DFT results

When Cu4MnSe4 [I-42m] is calculated with r²SCAN+rVV10, the DOS within ~0.4 eV of E_F is 0.476 states/eV per atom, the electron spin polarization in an energy window around E_F is 41.96 % and the largest local spin magnetic moment μ_spin is 3.877 μ_B. When In(Ti)^{0} in CuInSe8Ti4 [I-4m2] (supercell size: 28 atoms) is calculated with hybrid DFT (HSE06), the DOS within ~0.4 eV of E_F is 0.077 states/eV per atom, the electron spin polarization in an energy window around E_F is 96.03 %, the total spin moment per cell is 7 μ_B and the largest local spin magnetic moment μ_spin is 0.910 μ_B. We ran DFT (LDA) on GaTi2 [I4/mmm] and found that its DOS within ~0.4 eV of E_F is 0.860 states/eV per atom. When Li(V) in spinel Mg2O4V (substituted fraction x = 1/4) is calculated with DFT (LDA), the DOS within ~0.4 eV of E_F is 0.139 states/eV per atom, the total spin moment per cell is 0.001 μ_B and the largest local spin magnetic moment μ_spin is 0.000 μ_B. We ran r²SCAN+rVV10 on Pd(Cu) in CuRu2Ti3 [P4/mmm] (substituted fraction x = 1/4) and found that its DOS within ~0.4 eV of E_F is 0.611 states/eV per atom. When Sn(In) (14-fold site) in Ca4In3Mg [R-3m] (substituted fraction x = 1/12) is calculated with hybrid DFT (HSE06), the DOS within ~0.4 eV of E_F is 0.366 states/eV per atom. When MgCuSb [Cmc21] is calculated with r²SCAN+SOC, the DOS within ~0.4 eV of E_F is 0.118 states/eV per atom. When V(Ag)^{0} in Ag3Cu4 [R3] (supercell size: 28 atoms) is calculated with DFT (PBEsol), the DOS within ~0.4 eV of E_F is 0.296 states/eV per atom. We ran PBEsol+U+D3(BJ) on V(Np)^{0} in NpOSe [P4/nmm] (supercell size: 24 atoms) (remark: doubtful) and found that its DOS within ~0.4 eV of E_F is 0.548 states/eV per atom and its electron spin polarization in an energy window around E_F is 11.25 %. When IN2Sr2 [P-1] is calculated with HSEsol, the DOS within ~0.4 eV of E_F is 0.233 states/eV per atom. When Ga(Sn) (site 2 of 2) in MgSn3 [I4/mmm] (substituted fraction x = 1/24) is calculated with BEEF-vdW, the DOS within ~0.4 eV of E_F is 0.489 states/eV per atom. When S3Zr2 [P-31c] is calculated with optPBE-vdW, the DOS within ~0.4 eV of E_F is 0.463 states/eV per atom.